First-principles data

Calculations on a free-standing (001) film of 6 cation layers cut from monoclinic (P21/c) Hf0.5Zr0.5O2 (Hf and Zr in alternate planes, 2×1 cell, bare, doped with 1 Ce for Hf per 53 Å² cell, dopants in the second cation layer at the face with the lower vacuum level before doping) with r2SCAN on r2SCAN+rVV10 geometries (remark: the same calculation in r2SCAN+rVV10 missed its lab check) yield a Ce segregation energy from the middle of the slab, negative values favourable of -0.044 eV per Ce.

With rev-vdW-DF2, we obtain for an ordered monolayer of the silanetriol C11H24O3Si (O-H* + R-Si(OH)3 → O-Si(OH)2R* + H2O, R = undec-10-enyl) on hydroxylated α-Al2O3(0001) slab with 15.3 bridging OH per nm² of surface (coverage 5.11 molecules nm⁻², 1 per surface cell) (remark: not checked against measurements; the silanes aren't cross-linked) a ΔE_rxn per molecule (vs uncoated surface + gas, negative if favourable) of -0.78 eV and a SAM formation energy per area vs the unfunctionalized surface and gas-phase precursor (favorable when negative) of -4.0 eV/nm².

With r2SCAN+rVV10, we obtain for the band of the Si-O stretch of OH bonded to Si (mixed with the motion of the slab's own bonds; bend of OH bonded to Si; 5 modes per cell) at the reacting site before the step Ta-O-H* + HfCl4 → Ta-O-HfCl3* + HCl (earlier: TaCl5 binds at O-H and loses Cl as HCl, then H2O replaces the grafted group's Cl with OH, releasing HCl (four times)) on α-cristobalite SiO2(101) with 4.9 single silanols per nm² (1.6 nm² cell) (remark: not checked against measurements) an IR intensity per cell with the field normal to the surface of 310 km/mol.

With HSE06, we obtain for Sb on N's site in wurtzite AlN [P63mc] (net spin 2 μB at charge +2 and 1 μB at charge +1) (remark: the spin is unsure; such barriers missed their lab check, and real ones can be far lower) a Marcus barrier for valence-band hole capture by the +1 charge state of 0.21 eV.

With ωB97M-V//ωB97X-D3(BJ), we obtain for the gas-phase dissociation GaCl2(hmds)⁻ → GaCl2 + hmds⁻ (hmds: bis(trimethylsilyl)amido) (remark: not checked against measurements) a ΔE of dissociation at 0 K of 2.78 eV.

Calculations on solid Zr(CH2tBu)(C5H5)2(Me) (CH2tBu has SMILES CC(C)(C)[CH2-]) (molecular crystal, space group 61 (Pbca), unit cell of 8 formula units) with rev-vdW-DF2 yield a mean Zr-C bond length of 2.498 Å, a closest intermolecular C···H contact of 2.64 Å, a closest intermolecular H···H contact of 2.10 Å and a closest intermolecular C···C contact of 3.54 Å.

Calculations on c-SrTiO3:Y (Pm-3m) with Y_Sr on 6.25% of Sr sites, 1.0×10²¹ cm⁻³ (periodic charge-neutral doping, pristine r2SCAN lattice constants, SOC not included) with r2SCAN (remark: not checked against measurements; forms that distort the whole host were lower) yield an EF relative to the CB edge (undoped host, rigid bands, equal number of added electrons) of 0.151 eV and a density of states at the Fermi energy for a rigid-band model of the pristine host with equal electron density of 1.3e+22 per eV per cm³.

Calculations on MoBr4_ad on the Si termination of tetragonal MoSi2(112) already bearing I adatoms at an areal density of 5.6 nm⁻² (simulation cell of 1.24 nm² in the surface plane) with rev-vdW-DF2 (remark: the surface itself rearranges; the layer rearranges into a higher form than its reference, and a lower one may exist; the search may have missed a lower arrangement of the layer) yield a q_Bader(ads) of -0.93 e, a Δφ on adsorption of 0.10 eV and a top harmonic vibrational frequency of the adsorbed species of 250 1/cm.